Calculations on an additional F atom in a-Mo2C (in one cell, at the highest saddle of the easiest endless path, with nearby atoms Mo 2.04, Mo 2.12, Mo 2.28, C 2.30, Mo 2.50, Mo 2.58 Å away) with DFT-r2SCAN (remark: a learned potential made the glass) yield an imaginary vibrational frequency of F in the fixed host (lowest of three modes) of 115 cm⁻¹, a frequency of the second-lowest of the three fluorine vibrational modes with the host held fixed of 331 cm^-1 and a vibrational frequency ν_max of F (highest of 3 modes, fixed host) of 557 cm^-1.
Calculations on an additional F atom in a-TiSi (in one cell, at the highest saddle of the easiest endless path, with nearby atoms Ti 2.10, Ti 2.12, Ti 2.19, Si 2.28 Å away) with DFT-r2SCAN (remark: a learned potential made the glass) yield an imaginary vibrational frequency of F in the fixed host (lowest of three modes) of 162 cm⁻¹, a frequency of the second-lowest of the three fluorine vibrational modes with the host held fixed of 257 cm^-1 and a vibrational frequency ν_max of F (highest of 3 modes, fixed host) of 369 cm^-1.
With DFT-r2SCAN, we obtain for an additional F atom in a-Ta4N5 (in one cell, at the highest saddle of the easiest endless path, with nearby atoms Ta 2.01, Ta 2.09, N 2.18, Ta 2.31 Å away) (remark: a learned potential made the glass) an imaginary vibrational frequency of F in the fixed host (lowest of three modes) of 164 cm⁻¹, a frequency of the second-lowest of the three fluorine vibrational modes with the host held fixed of 448 cm^-1 and a vibrational frequency ν_max of F (highest of 3 modes, fixed host) of 603 cm^-1.